Calculated properties

formula, symmetry, system, functional, result
MnCo7, "Fm-3m, cubic", (110) plane strained biaxially by +0.5%, MEAM (force field), strain energy per atom 0.568 meV per atom; mean in-plane stress σ∥ (positive = tensile) 1.632 GPa
As2S3, "P-1, triclinic", +0.5% [010] uniaxial strain, PET-MAD-S 1.6+D3(BJ) (machine-learned potential), strain energy per atom 0.073 meV per atom; uniaxial tensile stress (negative in compression) 0.122 GPa
Ca2NiAu3Ga4, "P-4m2, tetragonal", (100) plane strained biaxially by +1.2%, MACE-MPA-0 (machine-learned potential), strain energy per atom 1.404 meV per atom; mean in-plane stress σ∥ (positive = tensile) 0.903 GPa
ordered HfS0.5Se1.5, "P3m1, trigonal", (0001) plane strained biaxially by -2%, rev-vdW-DF2, strain energy per atom 9.359 meV per atom; mean in-plane stress σ∥ (positive = tensile) -3.057 GPa
A15 Nb3Si, -, (001) plane strained biaxially by -2.25%, PET-OMat-S (machine-learned potential), strain energy per atom 13.22 meV per atom; mean in-plane stress σ∥ (positive = tensile) -6.721 GPa
ordered Hf0.75Zr0.25O2, "P-4m2, tetragonal", (110) plane strained biaxially by -2%, optB88-vdW, strain energy per atom 12.76 meV per atom; mean in-plane stress σ∥ (positive = tensile) -9.483 GPa
BaSrIrMg, "R3m, rhombohedral", (0001) plane strained biaxially by -2.4%, MACE-MPA-0 (machine-learned potential), strain energy per atom 10.89 meV per atom; mean in-plane stress σ∥ (positive = tensile) -2.051 GPa
anatase TiO2, I41/amd, -3% biaxial strain in the (001) plane, r²SCAN, strain energy per atom 20.04 meV per atom; mean in-plane stress σ∥ (positive = tensile) -9.209 GPa